When the (111) surface of Ba4AsSBr2 in P2/m is calculated with r²SCAN+rVV10, the surface energy is 0.4 J/m².